DFT results

crystal & symmetry & case & method & remark & result \\
\hline
O vacancy near the amorphous SiO$_2$/amorphous InGaZnO$_4$ interface (model 2) & - & d = 4.4 Å from interface 2 into a-InGaZnO$_4$, first shell 1 Ga / 1 In / 1 Zn & HISS & one site in one model; a metastable level in HSE06; the glass itself may hold the carrier; a nearby site is lower; a lower state of another sort isn't counted; the same calculation in HSE06 missed its lab check & (+1/0) charge transition level above the VBM of amorphous InGaZnO$_4$ 2.88 eV \\
PdCd & P4/mmm & (100) top surface, current in that plane and perpendicular to [010], single crystal with fully diffuse surfaces & r2SCAN + a Boltzmann size-effect model & not checked against measurements; its bulk resistivity comes from a calculation that missed its lab check & electrical resistivity at T = 295 K for a square cross-section interconnect line with 5 nm width 20.0 μΩ cm; electrical resistivity at T = 295 K for a square cross-section interconnect line with 10 nm width 11.1 μΩ cm; electrical resistivity at T = 295 K for a square cross-section interconnect line with 20 nm width 6.63 μΩ cm \\
amorphous SiO$_2$ with 4.1 OH per nm², carrying the product of O-H* + MoOCl$_4$ → O-MoOCl$_3$* + HCl & - & reaction MoOCl3* + H2 → MoHOCl2* + HCl, surface cell area 1.45 nm² & ωB97M-V//r2SCAN+rVV10 & not checked against measurements; one patch of a glass that a learned potential made; the slab has a lower form & activation barrier from the adsorbed state 1.21 eV; transition-state energy referenced to the reactants at infinite separation 1.19 eV; energy change of reaction from isolated reactants to adsorbed products 0.36 eV; reaction energy from the separated reactants to the separated products 0.74 eV; reaction energy for desorption of the gaseous product 0.39 eV \\
clean Cu(111) vs. amorphous SiO$_2$ with 4.1 OH/nm² & - & initial uptake of Hf(NO3)4 after the inhibitor aniline (100 Pa; a full layer wherever it stays), precursor partial pressure 10 Pa & transition-state theory on r2SCAN+rVV10 (no better than guessing on published processes) & this method missed its lab check on sticking probabilities; first steps on ideal surfaces, not a film's selectivity; one patch of a glass that a learned potential made; the limits are for a further step that takes 1 s or no time; the slab has a lower form; this approach missed its lab check on selectivity; uptake on Cu(111) is rough & lower limit of log10 r$_{uptake}$(Cu(111)) − log10 r$_{uptake}$(SiO$_2$) at 150 °C -18.8; lower limit of log10 r$_{uptake}$(Cu(111)) − log10 r$_{uptake}$(SiO$_2$) at 250 °C -16.0; log10(uptake rate on Cu(111) / uptake rate on SiO$_2$) at 150 °C, upper limit -15.3; log10(uptake rate on Cu(111) / uptake rate on SiO$_2$) at 250 °C, upper limit -12.1 \\
tin substituted for titanium at the head-to-tail 90° (101) domain boundary in tetragonal PbTiO$_3$ & - & charge state 0, defect at fractional coordinates (0.5, 0.5, 0.5) of the nonpolar parent cell, one defect per 89 Å² of domain wall & r2SCAN+rVV10 & not checked against measurements & energy of attraction between the defect and the domain wall (negative if they repel) 0.151 eV; abs(E$_{domain}$ 1 − E$_{domain}$ 2) of the defect 0.000 eV \\
non-crystalline HfO$_2$ with 6.7 surface OH groups per square nanometer & - & trimethylamine adsorbed, surface cell area 1.19 nm² & transition-state theory on rev-vdW-DF2//r2SCAN+rVV10 & not checked against measurements; one patch of a glass that a learned potential made & Arrhenius parameter E$_a$ of molecular desorption at 250 °C 0.85 eV; log10 of the rate coefficient for molecular desorption in s⁻¹ at 150 °C 7.0; log10 of the rate coefficient for molecular desorption in s⁻¹ at 250 °C 9.0; log10 of the rate coefficient for molecular desorption in s⁻¹ at 350 °C 10.3; log10 of the rate coefficient for molecular desorption in s⁻¹ at 450 °C 11.2 \\
tetragonal polymorph of ZrO$_2$ (P42/nmc) with 9.38% of its cation sites taken by Y and 9.38% by V & - & cell and ions relaxed to zero stress, single Zr$_{26}$Y$_3$V$_3$O$_{64}$ SQS cell & DFT (PBEsol) & not checked against measurements & orientationally averaged ε$_∞$ 5.64 \\
beta-Ga2O3 & C2/m & interstitial N, net spin 2 μB at charge +1 and 1 μB at charge 0, in a metastable form at charge +1 & HISS + one-dimensional multiphonon theory with HSE06 coupling & other routes probably dominate; depends on where the coupling is taken; such values missed their lab check badly, and real capture can be far faster & direct multiphonon-emission cross section for conduction-band electron capture at 300 K, q = +1 1.4e-16 cm² \\
bare Si(100), with buckled dimers (p(2×2)) & - & surface Si atom (bonded to 3 Si, and to Cl of the adsorbate; 0.3 Å below the adsorbate-free surface's top heavy atom) beside reacted SiCl4 (split into Cl3Si (on Si) and Cl (on Si)), coverage 0.85 per nm² & HSE06 ΔSCF on r2SCAN+rVV10 geometries & its lab check passed, but had no case like this; other products may be lower & Si 2p3/2 binding energy (referenced to the vacuum level of the adsorbate-free surface, calibrated to one measured line) 105.17 eV; Si 2p3/2 BE shift from the substrate signal 0.88 eV \\
gas-phase dissociative ionization e⁻ + Ta(vinyl)F4 → TaF4 + C2H3⁺ + 2 e⁻ & - & - & PBE0-D3(BJ)//ωB97X-D3(BJ) & not checked against measurements & 0 K thermochemical threshold energy 12.02 eV \\
glassy ZrSiO$_4$ & - & reaction Zr-O + H2O → Zr-OH + H-O of one molecule with one Zr-O bond, one bond selected for low product energy, r = 2.02 Å, CN(attacked Zr) = 6 O, CN(leaving O) = 3 Zr, angles to the bond at the leaving atom 92° and 159° & r2SCAN on r2SCAN+rVV10 geometries & barely checked against measurements; a learned potential made the glass; other bonds change too; probably about 0.2 eV too low, to judge by coupled cluster on molecules; the search is unsure in glasses with a metal; includes the molecule's move from another atom, where it may react more easily; the attacked bond doesn't fully break; a higher saddle may lie on the way & barrier to reaction from the molecule's energetically most favourable state beside the bond 1.84 eV \\
polar orthorhombic (Pca21) HfO2 with N on 3.12% of the anion sites and compensating vacancies on 1.56% of the O sites & - & stress-free, Hf32O61N2 cell, uniform polarization reversal through the tetragonal structure & HSE06 on r2SCAN+rVV10 geometries & not checked against measurements & ferroelectric switching energy barrier 66.8 meV per formula unit \\